Crystal, Symmetry, Case, Functional, Remark, Result, experimental value
MnSb2O6, P-31m, -, LDA, doubtful: it includes the strain energy of another functional's geometry, E_f -1.48 eV per atom, -
omega-Ti, -, "+1% [0001] uniaxial strain, lateral dimensions fixed", HSE12s, -, avg. Fermi velocity vF 2.123 10⁵ m/s; strain energy Es 1.774 meV per atom; uniaxial tensile stress (negative in compression) 3.206 GPa, -
BaAs2O6, C2/c, -0.75% uniaxial strain along [001], SevenNet-0+D3(BJ) (machine-learned potential), -, mean atomic volume 14.3 Å3/atom, -
tin platinum oxide (SnPtO4), Cmmm, -, r²SCAN+D3(BJ), -, theoretical Eg (direct) 0.210 eV, -
Au2Mn intermetallic, I4/mmm, -, LDA (VWN), -, DOS near EF (about ±0.2 eV) 0.347 states/eV per atom; avg. Fermi velocity vF 7.500 10⁵ m/s; spin polarization near the Fermi level -6.59 %; maximum local spin moment 3.723 μB, "ordered moment = 3.04 μB (tetragonal, for Mn, 290 K)"
tin lead telluride (Sn3PbTe4), Pm-3m, -, PET-OMat-S (machine-learned potential), -, mean atomic volume 33.6 Å3/atom, -
NiPd3InSn intermetallic, P3m1, -, OFR2, -, E_f -0.36 eV per atom, -
CdHfF6, P4/mmm, -, SevenNet-0+D3(BJ) (machine-learned potential), without LO-TO splitting, ω_max(Γ) 621 cm-1, -
K3CeSb2S8, P2_1/c, -, r2SCAN, -, E_f -1.11 eV per atom, -
FeIr8 intermetallic, I4/mmm, +2% (001) biaxial strain, SevenNet-0 (machine-learned potential), -, mean atomic volume 14.3 Å3/atom, -
SrCaS2O8, R-3, uniaxially strained by -0.8% along [0001], HSE06+BSE, -, binding energy Eb of the lowest-energy direct exciton 1.144 eV; BSE refractive index at 589 nm 1.710, -
NaAlSe2, I-42d, -, MACE-MPA-0 (machine-learned potential), -, bulk modulus B 31 GPa, -